Crystal & Method & Shortest Pb-I distance (centre to ligand) [Å] & Longest Pb-I distance (centre to ligand) [Å] & Intrinsic atomic orbital charge on the central Pb [e] & Bader charge on the central Pb [e] & Distance between the two central atoms [Å] \\
\hline
gaseous [PbI2]2 & PBE0-D3(BJ) & 2.834 & 3.066 & 0.49 & 0.95 & 3.898 \\